Simulation summary

| formula | space group | case | functional | remark | formation energy [eV] |
|---|---|---|---|---|---|
| monoclinic HfPt4In intermetallic | P21/m | neutral interstitial argon, relative to the pure elements, supercell of 24 atoms | DFT-PBEsol | - | 5.54 |
| CaLaNi4Ge2 | P-6m2 | neutral Ca-on-La antisite, 32-atom cell, from the pure elements | DFT (r2SCAN) | - | 0.36 |
| monoclinic Ge7S2Se2Te3 | Cm | neutral vacant selenium site (site 2 of 2), relative to the pure elements, supercell of 56 atoms | DFT-PBEsol | - | 2.57 |
| monoclinic AlAs5In7Sb3 | Pm | neutral indium interstitial, relative to the pure elements, supercell of 32 atoms | DFT-PBEsol | doubtful | 2.03 |